DFT results

| crystal | case | functional | remark | bond dissociation energy at 0 K [eV] |
|---|---|---|---|---|
| the gas-phase dissociation PhNMe2 → C8H10N (SMILES [CH2]N(C)c1ccccc1) + H | parent molecule: N,N-dimethylaniline | PBE0-D3(BJ)//ωB97X-D3(BJ) | not checked against measurements | 3.67 |
| PH2Br → PHBr + H (gas phase) | - | CCSD(T)//ωB97X-D3(BJ) | not checked against measurements | 3.26 |
| gas-phase Si(SiH3)Cl fragmentation yielding SiCl and SiH3 | - | PBE0-D3(BJ)//ωB97X-D3(BJ) | not checked against measurements | 2.37 |
| gas-phase dissociation IrCp(CO)(PH3) → IrCp(CO) + PH3 | - | r2SCAN-D4//ωB97X-D3(BJ) | not checked against measurements; a ground state's spin is unsure | 2.45 |